DFT results

Within r²SCAN, the (100) surface of Hf2CN (P4/nmm) (6.4 Å film) is found to have an E_surf of 3.50 J m-2.
The point defect F(Cl) in LuWO4Cl (P-1, #2) (1 in 4) was studied in HSE06, where its calculated maximum bandgap in the neighbourhood of the Fermi energy equals 4.803 eV and its calculated electronic gap between occupied and empty levels equals 4.803 eV.
The (110) surface of Ti4PdS8 (I-4m2) (9.9 Å film) was studied in vdW-DF (remark: doubtful), where its work function equals 5.38 eV.
Within r2SCAN+SOC, the (010) surface of MgIrP (P21/c) (5.2 Å film) (remark: doubtful: it includes the strain energy of another functional's geometry) is found to have an E_surf of 1.43 J m-2.
Within PET-MAD-S 1.6 (machine-learned potential), a neutral Na vacancy (next to 6 Se) in NaZnSeH (R-3m) (32-atom cell, from the pure elements) is found to have a defect formation enthalpy ΔH_f of 2.52 eV.
The point defect F(O) (site 2 of 8) in ordered Hf0.75Zr0.25O2 (Pm, #6) (1 in 16) was studied in HSE06, where its calculated maximum bandgap in the neighbourhood of the Fermi energy equals 4.356 eV and its calculated electronic gap between occupied and empty levels equals 0.000 eV.
The point defect Pt(Ti) (site 2 of 3) in TiTaO4 (Cmm2, #35) (1 in 6) was studied in BEEF-vdW, where its density of states within about 0.4 eV of the Fermi energy equals 0.323 states/eV per atom, its spin polarization near E_F equals 48.22 %, its net spin magnetization integrated over the cell equals 3.596 μ_B and its highest spin moment of any atom equals 0.717 μ_B.
The (010) surface plane of Zn3SSe2 (Cc, #9) (11.8 Å film) was studied in HISS, where its valence band maximum below the vacuum level equals 6.73 eV.
Within GAM, the (110) surface plane of B2 RhGa (Pm-3m, #221) (8.5 Å film) is found to have a work function of 4.63 eV.
The point defect Cd(W) in WAlO4 (Cmmm, #65) (1 in 4) was studied in WC, where its density of states within about 0.4 eV of the Fermi energy equals 0.009 states/eV per atom.
Within r²SCAN, the point defect Ga(Cu) in NiAs-type SnCu (P63/mmc, #194) (1 in 16) (remark: doubtful) is found to have a density of states within about 0.4 eV of the Fermi energy of 0.314 states/eV per atom.
Nb2ZrVB3 (Cm, #8) was studied in HSE06, where its volume per atom equals 13.4 Å3/atom.